Computed values

dissociation of adsorbed MoNBr3 into adsorbed MoBr3 and N on Mo/N-terminated β-Mo2N(001)
functional: rev-vdW-DF2
remark: the barrier may be far too high, as the path may not begin at the reactant's lowest pose; a reactant or product has no intact minimum
Mo-N bond length in the transition state (breaking bond): 2.76 Å
rigid-slab imaginary frequency at the first-order saddle point, given as a positive number: 67 cm-1
net Bader charge of the adsorbate at the transition state: -1.74 e
E_ZPE(TS) − E_ZPE(IS): -0.04 eV

the reaction Mo((CH3)3CN)(N(CH3)2)2* → Mo((CH3)3CN)(N(CH3)2)* + N(CH3)2* on Mo(321)
functional: rev-vdW-DF2
Mo-N bond length in the transition state (breaking bond): 3.02 Å
rigid-slab imaginary frequency at the first-order saddle point, given as a positive number: 27 cm-1
net Bader charge of the adsorbate at the transition state: -1.40 e
E_ZPE(TS) − E_ZPE(IS): -0.05 eV